| crystal | space group | system | theory | result |
|---|---|---|---|---|
| Pb2HgBr4 | C2/m, no. 12 | (001) surface, 21.7 Å film | r²SCAN | nearest-neighbor distance averaged over all atoms 3.023 angstrom; slab thickness d between the centres of the outermost atoms 22.59 angstrom; minimum atomic pair distance r_min 2.930 angstrom |
| CaRuAsF | P4/nmm | (100) surface, 6.0 Å film | r²SCAN | nearest-neighbor distance averaged over all atoms 2.331 angstrom; slab thickness d between the centres of the outermost atoms 4.250 angstrom; minimum atomic pair distance r_min 2.287 angstrom |
| CuNiS4 | C2/c, no. 15 | two-dimensional crystal, 2 layers | r2SCAN+rVV10 | nearest-neighbor distance averaged over all atoms 2.110 angstrom; thickness t measured between outermost atomic centres 4.826 angstrom; avg. interlayer spacing 3.304 angstrom |
| Cu2GeSe2Te | Imm2, no. 44 | (100) surface, 6.1 Å film | r²SCAN | nearest-neighbor distance averaged over all atoms 2.393 angstrom; slab thickness d between the centres of the outermost atoms 4.450 angstrom; minimum atomic pair distance r_min 2.335 angstrom |
| zinc-blende beryllium polonide | - | (110) surface, 8.2 Å film | HSE06 | nearest-neighbor distance averaged over all atoms 2.480 angstrom; slab thickness d between the centres of the outermost atoms 6.572 angstrom; minimum atomic pair distance r_min 2.460 angstrom |
| Al3Ti2 | - | (100) thin film, about 8 Å thick ({110} on the underlying cubic axes), with Mg for the outermost Al | PBEsol | nearest-neighbor distance averaged over all atoms 2.710 angstrom; thickness t measured between outermost atomic centres 7.649 angstrom; first-neighbor distance from a substitutional site to the film's host atoms 2.909 angstrom |
| Ni2CuAl4 | R-3m | (11-20) surface, 10.1 Å film | r²SCAN | nearest-neighbor distance averaged over all atoms 2.417 angstrom; slab thickness d between the centres of the outermost atoms 8.278 angstrom; minimum atomic pair distance r_min 2.341 angstrom |
| Zr2Co2Al | Immm | (010) surface, 13.0 Å film | r²SCAN | nearest-neighbor distance averaged over all atoms 2.437 angstrom; slab thickness d between the centres of the outermost atoms 12.16 angstrom; minimum atomic pair distance r_min 2.163 angstrom |
| CrSrBaO4 | P2_1/m, no. 11 | (010) surface, 14.4 Å film | HSE06 | nearest-neighbor distance averaged over all atoms 1.977 angstrom; slab thickness d between the centres of the outermost atoms 14.03 angstrom; minimum atomic pair distance r_min 1.725 angstrom |
| Cu5AgCo | R3m, no. 160 | (11-20) surface, 5.2 Å film | r²SCAN | nearest-neighbor distance averaged over all atoms 2.441 angstrom; slab thickness d between the centres of the outermost atoms 4.489 angstrom; minimum atomic pair distance r_min 2.285 angstrom |
| K2CdSnS4 | C2 | (100) surface, 17.7 Å film | HSE06 | nearest-neighbor distance averaged over all atoms 2.603 angstrom; slab thickness d between the centres of the outermost atoms 16.75 angstrom; minimum atomic pair distance r_min 2.316 angstrom |
| Pt3Pd2Cu | P-3m1 | (10-10) surface, 4.7 Å film | r²SCAN | nearest-neighbor distance averaged over all atoms 2.586 angstrom; slab thickness d between the centres of the outermost atoms 4.353 angstrom; minimum atomic pair distance r_min 2.518 angstrom |
| Pd7In | - | (100) film, about 8 Å thick, with Cd for the outermost In | PBEsol | nearest-neighbor distance averaged over all atoms 2.722 angstrom; thickness t measured between outermost atomic centres 6.208 angstrom; first-neighbor distance from a substitutional site to the film's host atoms 2.824 angstrom |
| Ga2Si2O7 | C2/m, no. 12 | (110) surface, 9.7 Å film | HSE06 | nearest-neighbor distance averaged over all atoms 1.679 angstrom; slab thickness d between the centres of the outermost atoms 8.952 angstrom; minimum atomic pair distance r_min 1.588 angstrom |
| Hägg carbide (Fe5C2) | - | (001) surface, 7.3 Å film | PBEsol | nearest-neighbor distance averaged over all atoms 1.941 angstrom; slab thickness d between the centres of the outermost atoms 6.296 angstrom; minimum atomic pair distance r_min 1.879 angstrom |
| InPd2Zr | P4/mmm, no. 123 | (110) surface, 4.8 Å film | r²SCAN | nearest-neighbor distance averaged over all atoms 2.697 angstrom; slab thickness d between the centres of the outermost atoms 2.741 angstrom; minimum atomic pair distance r_min 2.642 angstrom |
| SnK2RbSb3 | Cm, no. 8 | (010) surface, 10.8 Å film | PBEsol | nearest-neighbor distance averaged over all atoms 3.108 angstrom; slab thickness d between the centres of the outermost atoms 9.579 angstrom; minimum atomic pair distance r_min 2.737 angstrom |
| 4H hexagonal metallic silver | - | (10-11) surface, 11.4 Å film | r²SCAN | nearest-neighbor distance averaged over all atoms 2.855 angstrom; slab thickness d between the centres of the outermost atoms 9.907 angstrom; minimum atomic pair distance r_min 2.834 angstrom |
| Ag2Cs3Cl3Br2 | I4/mmm, no. 139 | (100) surface, 7.7 Å film | HSE06 | nearest-neighbor distance averaged over all atoms 2.979 angstrom; slab thickness d between the centres of the outermost atoms 5.735 angstrom; minimum atomic pair distance r_min 2.525 angstrom |
| AuSnAs | P3m1 | (11-20) surface, 5.9 Å film | r²SCAN | nearest-neighbor distance averaged over all atoms 2.585 angstrom; slab thickness d between the centres of the outermost atoms 4.791 angstrom; minimum atomic pair distance r_min 2.490 angstrom |
| Cd3SSe2 | P6_3mc, no. 186 | (10-10) surface, 11.0 Å film | HSE06 | nearest-neighbor distance averaged over all atoms 2.559 angstrom; slab thickness d between the centres of the outermost atoms 9.255 angstrom; minimum atomic pair distance r_min 2.414 angstrom |
| FeSb2O6 | P42/mnm | (100) surface, 4.7 Å film | r²SCAN | nearest-neighbor distance averaged over all atoms 1.936 angstrom; slab thickness d between the centres of the outermost atoms 4.262 angstrom; minimum atomic pair distance r_min 1.896 angstrom |
| BaCaPt2Ga2 | P-3m1 | (11-20) surface, 8.8 Å film | r²SCAN | nearest-neighbor distance averaged over all atoms 2.698 angstrom; slab thickness d between the centres of the outermost atoms 6.861 angstrom; minimum atomic pair distance r_min 2.435 angstrom |
| Ru3Nb | - | (0001) thin film, about 9 Å thick, with Pt for the outermost Ru | PBEsol | nearest-neighbor distance averaged over all atoms 2.650 angstrom; thickness t measured between outermost atomic centres 6.630 angstrom; first-neighbor distance from a substitutional site to the film's host atoms 2.739 angstrom |
| antifluorite dimagnesium germanide | Fm-3m, no. 225 | (110) surface, 6.7 Å film | r²SCAN | nearest-neighbor distance averaged over all atoms 2.717 angstrom; slab thickness d between the centres of the outermost atoms 4.706 angstrom; minimum atomic pair distance r_min 2.681 angstrom |
| Zr2Zn3 | Cmcm | (001) surface, 6.3 Å film | r²SCAN | nearest-neighbor distance averaged over all atoms 2.649 angstrom; slab thickness d between the centres of the outermost atoms 4.413 angstrom; minimum atomic pair distance r_min 2.485 angstrom |
| Nb2Ti2C3 | C2/m, no. 12 | (001) surface, 10.5 Å film | r²SCAN | nearest-neighbor distance averaged over all atoms 2.098 angstrom; slab thickness d between the centres of the outermost atoms 8.924 angstrom; minimum atomic pair distance r_min 2.034 angstrom |
| CuTaTi | P4/nmm, no. 129 | (100) surface, 6.4 Å film | r²SCAN | nearest-neighbor distance averaged over all atoms 2.588 angstrom; slab thickness d between the centres of the outermost atoms 4.691 angstrom; minimum atomic pair distance r_min 2.486 angstrom |
| HfTiMnRh | - | (110) film, about 9 Å thick, with Cu for the outermost Mn | PBEsol | nearest-neighbor distance averaged over all atoms 2.584 angstrom; thickness t measured between outermost atomic centres 6.836 angstrom; first-neighbor distance from a substitutional site to the film's host atoms 2.549 angstrom |
| Sn3Pd2 | P6_3/mmc, no. 194 | (0001) surface, 13.0 Å film | r²SCAN | nearest-neighbor distance averaged over all atoms 2.712 angstrom |
| Ga2MgSiAs4 | I-42m, no. 121 | (100) surface, 14.4 Å film | r²SCAN | nearest-neighbor distance averaged over all atoms 2.419 angstrom; slab thickness d between the centres of the outermost atoms 14.27 angstrom; minimum atomic pair distance r_min 2.345 angstrom |
| InTi3 | I4/mmm, no. 139 | (100) surface, 4.0 Å film | r²SCAN | nearest-neighbor distance averaged over all atoms 2.748 angstrom; slab thickness d between the centres of the outermost atoms 2.309 angstrom; minimum atomic pair distance r_min 2.693 angstrom |